First-principles data

When ordered Mg2In2.5Al0.5 (No. 83) is calculated with r2SCAN, the G-modulus is 15 GPa and the modulus of elasticity in tension is 41 GPa.
We ran r2SCAN on Hg1 In4 Na1 (No. 65) and found that its G-modulus is 9 GPa and its modulus of elasticity in tension is 25 GPa.
When Ba1 Ge2 Pd1 (No. 59) is calculated with r2SCAN, the G-modulus is 21 GPa and the modulus of elasticity in tension is 56 GPa.
We ran r2SCAN on Hg1 K1 S3 Sb1 (No. 15) and found that its G-modulus is 9 GPa and its modulus of elasticity in tension is 23 GPa.
When Fe1 Pd5 (No. 65) is calculated with r2SCAN, the G-modulus is 66 GPa and the modulus of elasticity in tension is 177 GPa.
When Mg1 N1 Ti3 (No. 221) is calculated with r2SCAN, the G-modulus is 86 GPa and the modulus of elasticity in tension is 216 GPa.
When iron(III) oxybromide (No. 59) is calculated with r2SCAN+U, the G-modulus is 20 GPa and the modulus of elasticity in tension is 49 GPa.
We ran r2SCAN on KAsO3 (P-1) and found that its G-modulus is 10 GPa and its modulus of elasticity in tension is 27 GPa.
When CoSbS (P213) is calculated with r2SCAN+rVV10, the G-modulus is 96 GPa and the modulus of elasticity in tension is 229 GPa.
When Al1 As1 Se1 Zn1 (No. 31) is calculated with r2SCAN+rVV10, the G-modulus is 37 GPa and the modulus of elasticity in tension is 94 GPa.
When Al10 Tc2 Th1 (No. 63) is calculated with r2SCAN, the G-modulus is 76 GPa and the modulus of elasticity in tension is 189 GPa.
We ran r2SCAN+rVV10 on CaTi2SnO6 (Pmc21) and found that its G-modulus is 55 GPa and its modulus of elasticity in tension is 146 GPa.
We ran PBEsol on Ba4 Mg1 (No. 139) and found that its G-modulus is 6 GPa and its modulus of elasticity in tension is 15 GPa.
We ran r2SCAN+U on Mg1 Mn2 O8 Rh2 (No. 44) and found that its G-modulus is 59 GPa and its modulus of elasticity in tension is 154 GPa.
When Th2Cu7Al3 (P2/m) is calculated with r2SCAN, the G-modulus is 63 GPa and the modulus of elasticity in tension is 161 GPa.
When Mg2 Ni1 Sc1 (No. 139) is calculated with r2SCAN, the G-modulus is 27 GPa and the modulus of elasticity in tension is 70 GPa.
We ran r2SCAN on Al2 Ba1 In2 (No. 139) and found that its G-modulus is 32 GPa and its modulus of elasticity in tension is 79 GPa.
When As1 K1 Zn1 (No. 187) is calculated with r2SCAN+rVV10, the G-modulus is 26 GPa and the modulus of elasticity in tension is 64 GPa.
We ran r2SCAN on Ta5Ge3 (I4/mcm) and found that its G-modulus is 119 GPa and its modulus of elasticity in tension is 302 GPa.
We ran r2SCAN+rVV10 on Cu2 Hg1 S3 Se1 Si1 (No. 8) and found that its G-modulus is 28 GPa and its modulus of elasticity in tension is 76 GPa.
We ran r2SCAN+U on delafossite silver iron oxide (No. 166) and found that its G-modulus is 41 GPa and its modulus of elasticity in tension is 112 GPa.
When Al5 Nb1 Ni2 (No. 139) is calculated with r2SCAN+rVV10, the G-modulus is 99 GPa and the modulus of elasticity in tension is 244 GPa.
When B1 Mn1 O3 (No. 15) is calculated with r2SCAN, the G-modulus is 80 GPa and the modulus of elasticity in tension is 206 GPa.
When orthorhombic calcium bismuth tantalate is calculated with r2SCAN+rVV10, the G-modulus is 68 GPa and the modulus of elasticity in tension is 162 GPa.